bare (111)-oriented copper surface, ordered monolayer of the thiol C12H10S (R-SH → RS* + ½ H2, R = biphenyl-4-yl), 2-molecule cell, 4.55 molecules/nm² by r2SCAN+rVV10 on rev-vdW-DF2 geometries (remark: not checked against measurements) -> substrate workfunction (WF) before SAM deposition 4.95 eV